Computed values

Measurements on TiO2 (I41/amd) find an electron mass of 1 m_e (anatase, approximate). PBE gives anatase TiO2 (space group I41/amd) an effective mass of electrons of 0.61 mₑ.
When CdTe (F-43m) is measured, the electron mobility is 1050 cm²/(V s) (300 K, low field) and the hole mobility is 100 cm²/(V s) (zinc blende, approximate). PBEsol on HSE06 bands+SOC gives zinc blende cadmium telluride a μ_n (directional avg., T = 300 K) of 1289 cm² V⁻¹ s⁻¹, an average in-plane electron mobility at 300 K (strain plane) of 1289 cm² V⁻¹ s⁻¹, an out-of-plane component of the electron mobility μ_n under in-plane strain (300 K) of 1289 cm² V⁻¹ s⁻¹, a Tr(μ_h)/3 at T = 300 K of 102.3 cm² V⁻¹ s⁻¹, a mean mobility of holes parallel to the strained plane at 300 K of 102.3 cm² V⁻¹ s⁻¹ and a 300 K hole mobility in the direction normal to the strained plane of 102.3 cm² V⁻¹ s⁻¹.
r2SCAN predicts that LaRhSi3 (space group I4mm) has a mean atomic volume of 18.0 Å^3/atom.
PBEsol gives GaBAs2 (space group P-4m2) (+2% biaxial strain in the (001) plane) a computed smallest direct gap of 0.565 eV.